DFT results

crystal & case & theory & remark & s-orbital spin population in the atom's PAW sphere [electrons] & p contribution to the atom's net spin in its projector augmented-wave (PAW) sphere [electrons] \\
\hline
melt-quenched amorphous InGaZnO$_{4}$ (quench rate 270 K/ps) & O atom (neighbours Ga at 1.92 Å (which has 4 O), In at 2.19 Å (3 O), In at 2.34 Å (5 O), In at 2.40 Å (6 O); 2.75 Å from the defect) at an O vacancy holding one H (charge 0; as H on metal; the missing O was bonded to 2 In and 2 Zn; nearest metals Zn at 1.9 Å, In at 2.0 Å, In at 2.5 Å, Zn at 2.8 Å and In at 3.5 Å) & r2SCAN meta-GGA & a learned potential made the glass; this form is never the stable one in HSE06 & 0.003 & 0.053 \\
amorphous oxide of Ga and Zn in the atomic ratio 5:1 & O atom (neighbours Ga at 1.84 Å (which has 4 O), Ga at 1.86 Å (3 O), Zn at 1.94 Å (4 O); 3.36 Å from the defect) at an O vacancy holding one H (charge 0; as H on metal; the missing O was bonded to 3 Ga; nearest metals Ga at 1.7 Å, Ga at 2.2 Å, Ga at 2.3 Å, Zn at 3.2 Å and Ga at 3.5 Å) & r2SCAN meta-GGA & a learned potential made the glass; this form is never the stable one in HSE06 & 0.008 & 0.050 \\